DFT results

According to ωB97X-D3(BJ), gaseous Ni(CO)3(CNMe)⁻ (doublet, in loosely held pieces, anion of: tricarbonyl(methyl isocyanide)nickel) has a Ni partial atomic charge (Hirshfeld) of -0.19 e and an integrated spin density on the Ni atom (Hirshfeld partitioning) of 0.09.